Sr2MgTeO6 (C2/m) by hybrid DFT (HSE06) -> calculated least direct gap 4.58 eV